First-principles data

formula & symmetry & case & functional & ionization potential [eV] \\
\hline
(100) orthorhombic LiP$_5$ surface & Pna2$_1$ & 15.7-Å-thick slab & GGA-PBE & 4.55 \\
(100) ferroelectric orthorhombic HfO$_2$ surface & - & 10.5-Å-thick slab & GGA-PBE & 7.04 \\